First-principles data

GaN with SiO2 films on its polar faces, Si atom (bonded to 4 O at 1.58 to 1.78 Å; 2.7 Å from the defect's centre; 2.5 Å into the amorphous SiO2 from the interface at the Ga face (0001) of GaN) at a Ga dangling bond (backed by three N) with added H (charge +2; 1.1 Å into the amorphous SiO2 from the interface at the Ga face (0001) of GaN) in a stack by HSE06 ΔSCF (remark: atoms' shifts narrowly missed their lab check; one small model of the interface; the passivant doesn't stay bonded at the defect; a bond of the stack has broken; the defect has rebonded away from its first site; the frozen core made Si's shifts 12% too large in test molecules) => ΔBE (Si 2p, same atom, with defect minus without) 1.96 eV
KTaO3 perovskite, (001) film at -1% biaxial strain, space group P4mm by DFT-PBEsol (remark: not checked against measurements) => lowest optical phonon frequency ω(Γ) for the 20-atom cell with no LO-TO correction 70 cm^-1, maximum optical phonon frequency at Γ (20-atom cell, LO–TO splitting neglected) 947 cm^-1
Si(100)-2×1 surface with one OH and one H per dimer and all OH groups aligned on one side of the row, reaction O-H* + SiCl4 → O-SiCl3* + HCl (first ligand exchange), 1.18 nm² cell by transition-state theory on rev-vdW-DF2//r2SCAN+rVV10 (remark: r2SCAN+rVV10 missed its lab check on barriers) => log10 k for the surface reaction of the adsorbed reactant (k in s⁻¹, 300 °C) 7.4, log10 k for the surface reaction of the adsorbed reactant (k in s⁻¹, 400 °C) 8.0
InGaZnO4 (amorphous, low density, 5.24 g/cm³), Ga atom (bonded to 4 O; 3.47 Å from the defect) at an O vacancy (charge 0; the missing O was bonded to 1 In, 1 Ga and 1 Zn; nearest metals Ga at 1.5 Å, Zn at 1.7 Å, In at 2.3 Å, Zn at 3.0 Å and Zn at 3.2 Å) by LAK on r2SCAN geometries (remark: such values missed their lab check; a learned potential made the glass; the structure isn't a minimum in HSE06) => ⁷¹Ga C_Q 11.4 MHz
beta-Si3N4 [P63/m, no. 176], O hopping between interstitial positions, path: the lowest for long-range travel along one line, charge -2 by DFT-PBEsol (remark: a rival form or path lies close; not checked against measurements) => lowest eigenvalue of the saddle-point elastic dipole tensor relative to the orientation-averaged ground state (positive for lattice expansion) -8.6 eV, intermediate principal value of the saddle-point elastic dipole tensor relative to the orientation-averaged ground state (positive = expansive) -2.1 eV, largest principal value of the saddle-point elastic dipole tensor relative to the orientationally averaged ground-state dipole tensor (positive for lattice expansion) 1.4 eV
NMe3 adsorbed on bare β-Mo2N(001), coverage 0.69 per nm², intact by vdW-DF2 (remark: the same calculation in r2SCAN+rVV10 missed its lab check; the surface is metastable, as it has a lower form) => E_ads (negative for stable adsorption) -1.10 eV
dissociative ionization of gaseous SiCl4 into SiCl3 + Cl⁺ + 2 e⁻ by electron impact by B2GP-PLYP-D3(BJ)//ωB97X-D3(BJ) (remark: not checked against measurements) => 0 K thermochemical threshold energy 17.48 eV
TaF⁺ + O dissociation pathway of isolated TaOF⁺ by ωB97M-V//ωB97X-D3(BJ) (remark: not checked against measurements) => energy of dissociation at 0 K 7.19 eV
Al-terminated θ-CuAl2(110) / 6 atomic planes of rock-salt TiN(001) / Al-terminated θ-CuAl2(110) junction, listed from the bottom up, matched at 5:12:5 surface cells, strained by up to 2.8%, each crystal's close-packed rows turned from the last one's by 16° then 16° by RPBE (remark: the same calculation in r2SCAN missed its lab check; an idealized interface; a lower structure may exist) => W_ad between TiN and the overlying CuAl2 0.71 J/m²
gas-phase reaction HfCp(NEtMe)3 → HfCp(NEtMe)2 + NEtMe by PBE0-D3(BJ) => interatomic distance from hafnium to the nitrogen atom of the leaving ligand in the reactant 2.058 Å, total Mayer-Wiberg bond order to the leaving ligand 0.92, relaxed force constant of the breaking bond 281 N/m, q_Bader(LG), reactant (LG = leaving group) -0.62 e, electronic dissociation energy to unrelaxed fragments 399 kJ/mol
gaseous Si(SiMe3)F2, name: difluoro(trimethylsilyl)silicon by ωB97M-V//ωB97X-D3(BJ) (remark: not checked against measurements) => VIE 7.56 eV, VEA 0.96 eV, EA (adiabatic) 1.63 eV, vertical photodetachment energy of the anion 2.07 eV
Cu(100), with half a layer of Cl in fourfold hollows (c(2×2)), reaction Cl* + BuSH → SBu* + HCl (BuSH = butanethiol), 1.01 nm² cell, gas at 10 Pa by transition-state theory on optB88-vdW//r2SCAN+rVV10 (remark: not checked against measurements) => Arrhenius activation energy of the gaseous product's desorption step, 250 °C 0.25 eV, log10 k_des (k_des in s⁻¹) for the gaseous product at 250 °C 11.8
amorphous In-Ga-Zn oxide (In:Ga:Zn = 1:1:2), O atom (neighbours Ga at 1.80 Å (which has 4 O), Ga at 1.84 Å (4 O), Zn at 2.07 Å (4 O)), defect-free, quenched sample 2, 1 eV broadening, energy scale calibrated to ZnO's measured peak by LAK with a full core hole on r2SCAN geometries (remark: such values missed their lab check; a learned potential made the glass) => O K-edge absorption threshold (taken at a cross-section of 0.25 Mb) 532.53 eV, O K-edge XAS centroid (528–548 eV) 538.54 eV, oxygen K-edge absorption peak energy (1st of 2 peaks) 536.3 eV, O K-edge absorption peak energy (2nd of 2 peaks) 539.5 eV
the reaction CH2OH* → CHOH* + H* on Si-terminated tetragonal WSi2(112) by harmonic transition-state theory on rev-vdW-DF2 (remark: this method missed its lab check on barriers; the surface itself rearranges) => log10 of the reverse rate coefficient in s⁻¹ per surface site at 300 °C, for unit coverages of the reacting species 1.1
SiO2/4H-SiC (polar faces), Si atom (bonded to 3 O at 1.62 to 1.68 Å and 1 C at 1.85 Å; 2.6 Å from the defect's centre; 0.9 Å into the amorphous SiO2 from the interface at the C face (000-1) of 4H-SiC) at an O vacancy (charge -1; spin moment 1 μB; 1.7 Å into the amorphous SiO2 from the interface at the C face (000-1) of 4H-SiC) in a stack by r2SCAN ΔSCF on HSE06 geometries (remark: atoms' shifts narrowly missed their lab check; one small model of the interface; the mean of any spin-split line; the frozen core made Si's shifts 12% too large in test molecules; includes this model's interface dipole) => ΔBE(Si 2p) vs. the interior average of defect-free 4H-SiC 1.30 eV
LiBi [P4/mmm], (110) top surface, current along [001], single crystal with fully diffuse surfaces by r2SCAN + a Boltzmann size-effect model (remark: not checked against measurements; its bulk resistivity comes from a calculation that missed its lab check) => line resistivity at 295 K (5 nm CD, aspect ratio 1) 50.7 uOhm cm, line resistivity at 295 K (10 nm CD, aspect ratio 1) 35.7 uOhm cm, line resistivity at 295 K (20 nm CD, aspect ratio 1) 28.4 uOhm cm